Simulation summary

[HSE06] Nb3 S7 Te1 W1 (#6): density of states within about 0.4 eV of the Fermi level = 0.374 states/eV per atom
[PBEsol] Co1 Ni3 Pt2 Si6 (#99), under uniaxial strain of +0.5% in the [110] direction: density of states within about 0.4 eV of the Fermi level = 0.299 states/eV per atom, energy relative to the unstrained cell = 0.271 meV/atom, uniaxial stress, positive in tension = 1.442 GPa
[LDA] C4 Mo1 Nb2 Ta1 (#2), ordered C2/m structure: density of states within about 0.4 eV of the Fermi level = 0.375 states/eV per atom
[r2SCAN] La1 Lu1 P2 (#166): density of states within about 0.4 eV of the Fermi level = 0.092 states/eV per atom